{"formula": "monoclinic Al2Ga3As4Sb (010) surface", "sg": "Cm", "case": "6.1 Å film", "xc": "DFT (PBEsol)", "IP [eV]": 5.05}
{"formula": "monoclinic Bi2Ti2O7 (bismuth pyrotitanate)", "sg": "C2/m", "case": "(110)-oriented surface, 5.6 Å film", "xc": "DFT (LDA)", "IP [eV]": 7.02}
{"formula": "AgH3NBr", "sg": "P21/m", "case": "(010) surface, 5.9 Å film", "xc": "r²SCAN+D3(BJ)-ATM", "IP [eV]": 5.36}
{"formula": "rhombohedral Ga5NP3As (11-20) surface", "sg": "R3m", "case": "5.6 Å film", "xc": "r²SCAN+D3(BJ)", "IP [eV]": 5.41}
{"formula": "CsBeCl3", "sg": "C2/m", "case": "(110) surface, 20.9 Å film", "xc": "DFT (r2SCAN)", "IP [eV]": 6.76}
{"formula": "rhombohedral Bi2BaO4", "sg": "R-3m", "case": "two-dimensional crystal, 1 layer", "xc": "DFT (PBEsol)", "IP [eV]": 4.49}
{"formula": "cubic BiRb3 (110) surface", "case": "6.3 Å film", "xc": "DFT (r2SCAN)", "IP [eV]": 2.09}
{"formula": "monoclinic Mo2TiS6", "sg": "Cm", "case": "two-dimensional crystal, 1 layer", "xc": "HSE06+D3(BJ)", "IP [eV]": 6.55}
{"formula": "monoclinic Bi2ScS4Cl (010) surface", "sg": "C2/m", "case": "9.8 Å film", "xc": "DFT (PBEsol)", "IP [eV]": 5.77}
{"formula": "orthorhombic MgCa2PAs (100) surface", "sg": "Cmc21", "case": "8.4 Å film", "xc": "DFT (r2SCAN)", "IP [eV]": 3.84}
{"formula": "ZrSe2I2", "case": "Zr-site Hf in a sheet, 16.7% Hf", "xc": "DFT (LDA)", "IP [eV]": 5.98}
{"formula": "monoclinic Mo3W2S2Se8", "sg": "Cm", "case": "two-dimensional crystal, 2 layers", "xc": "rVV10", "remark": "doubtful", "IP [eV]": 5.24}
{"formula": "CuC2NH2Br", "case": "two-dimensional crystal", "xc": "hybrid DFT (HSE06)", "IP [eV]": 5.21}
{"formula": "monoclinic Mo4S5Se2Te", "sg": "Pm", "case": "two-dimensional crystal, 3 layers", "xc": "SCAN+rVV10", "remark": "doubtful", "IP [eV]": 4.38}
{"formula": "Zn5S3Se2", "sg": "Imm2", "case": "(100) surface, 7.7 Å film", "xc": "DFT (r2SCAN)", "IP [eV]": 6.17}
{"formula": "monoclinic CaP4 (010) surface", "sg": "P21/c", "case": "12.9 Å film", "xc": "DFT (r2SCAN)", "IP [eV]": 4.53}
{"formula": "cubic CsBH4 (cesium tetrahydroborate)", "sg": "F-43m", "case": "(001)-oriented surface, 14.4 Å film", "xc": "hybrid DFT (HSE06)", "IP [eV]": 7.28}
{"formula": "orthorhombic YCrO3 (yttrium orthochromite)", "sg": "Pnma", "case": "(001)-oriented surface, 7.8 Å film", "xc": "DFT (r2SCAN)", "remark": "not the ground state", "IP [eV]": 4.59}
{"formula": "orthorhombic ordered InTe0.5S0.5 (110) surface", "sg": "Pmn21", "case": "12.5 Å film", "xc": "AM05", "IP [eV]": 5.01}
{"formula": "PtSe2", "sg": "R-3m", "case": "sheet, 3 layers", "xc": "r²SCAN+rVV10", "IP [eV]": 5.26}
{"formula": "orthorhombic HgCd4S4Se (010) surface", "sg": "Imm2", "case": "6.3 Å film", "xc": "hybrid DFT (HSE06)", "IP [eV]": 6.05}
{"formula": "MgSeO4", "sg": "I-4", "case": "(100) surface, 8.1 Å film", "xc": "DFT (r2SCAN)", "IP [eV]": 9.15}
{"formula": "HgZnO2", "sg": "I-42d", "case": "(110) surface, 5.3 Å film", "xc": "hybrid DFT (HSE06)", "IP [eV]": 7.03}
{"formula": "AsSe2", "case": "two-dimensional crystal", "xc": "DFT (r2SCAN)", "IP [eV]": 5.19}
{"formula": "Ba2SbSnP", "sg": "P21/m", "case": "(100) surface, 7.4 Å film", "xc": "DFT (PBEsol)", "IP [eV]": 2.98}
{"formula": "orthorhombic ordered PbSe0.5Te0.5 (100) surface", "sg": "Pmmn", "case": "13.3 Å film", "xc": "HSE12", "IP [eV]": 4.96}
{"formula": "triclinic Sn3Se2S4", "sg": "P-1", "case": "two-dimensional crystal, 1 layer", "xc": "r²SCAN+D3(BJ)", "IP [eV]": 6.79}
{"formula": "YbCoO3", "sg": "Pnma", "case": "(001) surface, 10.0 Å film", "xc": "hybrid DFT (HSE06)", "remark": "4f levels left out", "IP [eV]": 6.87}
{"formula": "InGa4As2Sb3", "sg": "I-4m2", "case": "(100) surface, 8.5 Å film", "xc": "DFT (r2SCAN)", "IP [eV]": 4.69}
{"formula": "monoclinic CuScCaSe3 (001) surface", "sg": "P21/m", "case": "16.9 Å film", "xc": "HISS", "IP [eV]": 5.77}
{"formula": "monoclinic SrSeO4 (strontium selenate)", "sg": "P21/c", "case": "(001)-oriented surface, 10.4 Å film", "xc": "DFT (r2SCAN)", "IP [eV]": 7.73}
{"formula": "monoclinic ordered Sn0.4Ge0.2Si0.4 (100) surface", "sg": "C2/m", "case": "10.4 Å film, hydrogen-capped", "xc": "DFT (r2SCAN)", "IP [eV]": 4.19}